Simulation summary

freestanding (211)-oriented antipolar Pbca HfO2 thin film with a thickness of 3 cation layers, indexed on a 10.0 × 5.2 × 5.0 Å cell, bare / one-shot HSE06 on r2SCAN+rVV10 orbitals and geometries (remark: not checked against measurements) / E_surf (mean of both faces) 1.2 J m⁻² / relative energy ΔE referenced to monoclinic P21/c bulk 636.8 meV per cation / parent-crystal ΔE vs. bulk monoclinic (P21/c) 56.9 meV per cation
ligand redistribution Co(CH2CHCH2)(CO)3(g) + SiH2Cl2(g) → CoH(CO)3(g) + SiHCl2CH2CHCH2(g) / PW6B95-D3(BJ)//ωB97X-D3(BJ) (remark: not checked against measurements; part of the path wasn't followed, so the barrier may be higher) / Δ‡H at 298 K (singlet PES, referenced to separated reactants) 102.2 kJ/mol
hydroxylated MgO(111), with 13.1 bridging OH per nm², band of the antisymmetric deformation of CH3 bonded to Si (6 modes per cell) at the reacting site after the step O-H* + SiMe3(NMe2) → O-SiMe3* + HNMe2, 0.9 nm² cell / PBEsol (remark: not checked against measurements; the product may have lower forms) / out-of-plane IR intensity per cell 8.0 km/mol
gas-phase reaction CoCl2(NCMe) → CoCl2 + MeCN, NCMe: acetonitrile / PBE0-D3(BJ) / Co-N bond length to the leaving ligand in the reactant 2.008 Å / total Mayer-Wiberg bond order to the leaving ligand 0.28 / k_rel (relaxed force constant) of the bond undergoing dissociation 108 N/m / q_Bader(leaving ligand) in the reactant 0.08 e / electronic dissociation energy to frozen fragments 111 kJ/mol
Σ3 (112)[1-10] symmetric tilt CSL boundary in CsCl-type RuAl with Ru substituted by Cl, substituting on the most open Ru site, one solute atom per 0.87 nm² / r2SCAN (remark: not checked against measurements; the host has moments that may be an artifact) / impurity segregation energy with respect to a substitutional lattice site in bulk RuAl (negative if bound) -0.69 eV
isolated slab with 6 metal-atom layers built from bulk P42/nmc HfO2 in the (101) orientation, indexed on a 3.6 × 3.6 × 5.2 Å cell, bare, doped with 1 La for Hf and 1 F for O per 45 Å² cell, dopants in the outermost cation layer / r2SCAN+rVV10 (remark: not checked against measurements; the doped film is only metastable; the k-mesh can miss a band edge) / ionisation potential of the dopant-side surface 6.66 eV / ionization potential on the side away from the dopants 7.16 eV / χ (dopant-side surface) 1.95 eV / E_vac − E_CBM at the far surface 2.45 eV / calculated band gap (counting any surface states) 4.7 eV
a-SiO2 (4.1 OH/nm²), reaction [C2H3O2]* + CoCp2 → C5H5* + [C2H3O2]Co(C5H5) (CoCp2 = bis(cyclopentadienyl)cobalt) at a full inhibitor layer of acetic acid (bound by AcOH + OH* → C2H3O2* + H2O; 3.4 per nm²), 1.45 nm² cell / optB88-vdW//r2SCAN+rVV10 (remark: not checked against measurements; a higher saddle may lie on the way; from a constrained structure, not a true saddle; one patch of a glass that a learned potential made; the slab has a lower form) / TS energy relative to separated reactants 0.67 eV / activation barrier relative to the adsorbed state 1.47 eV
Al3Sc [Pm-3m], slip by 1/2[1-10] on (111), between atomic planes 2.43 Å apart, under 3% tensile strain along the plane's normal, counting the work against that constant stress / r2SCAN (remark: not checked against measurements) / unstable stacking fault energy γ_usf with in-plane relaxation also allowed 614 mJ/m² / normalised shear displacement at the peak of the γ-line, relaxed laterally and along the normal 0.76
H⁺ fragment ion production via e⁻ + CH2FCH2F → CH2FCHF + H⁺ + 2e⁻ in the gas phase, parent molecule: 1,2-difluoroethane / ωB97M-V//ωB97X-D3(BJ) / thermochemical threshold at 0 K 17.63 eV
bare ruthenium(0001), reaction [CHO2]* + HfCl4 → Cl* + [CHO2]HfCl3* at a full inhibitor layer of HCOOH (bound by HCOOH → CHO2* + ½ H2; 7.6 per nm²), less one molecule per cell,, 1.57 nm² cell / r2SCAN+rVV10 / r‡(Hf–O) for the reacting atoms 2.19 Å / r‡(Hf–Cl) for the reacting atoms 3.95 Å / r‡(Cl–Ru) for the reacting atoms 2.29 Å
decomposition of surface-bound CN to surface-bound carbon and nitrogen atoms on aluminum/cobalt-terminated CoAl(110) / harmonic transition-state theory on r2SCAN+rVV10//rev-vdW-DF2 (remark: the same calculation in rev-vdW-DF2 missed its lab check on barriers; the slab's lower magnetic state isn't used) / log₁₀ of the forward rate constant k_f (s⁻¹) at 200 °C -9.2 / log₁₀ of the forward rate constant k_f (s⁻¹) at 300 °C -5.4 / log₁₀ of the forward rate constant k_f (s⁻¹) at 400 °C -2.7 / log10 of the reverse rate constant in s⁻¹ at 300 °C, per site at unit coverages -5.0
electron-impact cracking of Ga(O)H gas to GaO⁺ + H + 2e⁻ / CCSD(T)//ωB97X-D3(BJ) (remark: not checked against measurements) / thermochemical threshold at 0 K 13.12 eV